r²SCAN ΔSCF on r²SCAN+rVV10 geometries run on β-Si3N4(0001) with 6.0 NH2 and 6.0 NH per nm², surface N atom (bonded to H and Si, and to Si of the adsorbate; accepting an H bond from N, donating an H bond to N; level with the adsorbate-free surface's top heavy atom) beside the adsorbed product of the step N-SiH(NMe2)2* + H → N-SiH(NMe2)* + HNMe2 (earlier: SiH(NMe2)3 binds at N-H and loses NMe2 as HNMe2), coverage 0.67 per nm² (remark: its lab check passed, but had no case like this; the product may have lower forms) finished: BE(N 1s) relative to E_vac of the surface prior to adsorption (single-line experimental calibration) = 401.32 eV, N 1s BE shift from the substrate signal = 0.90 eV, initial-state contribution to the substrate-referenced nitrogen 1s binding-energy shift = 0.61 eV, core-hole screening contribution to the N 1s BE shift relative to the substrate signal = 0.29 eV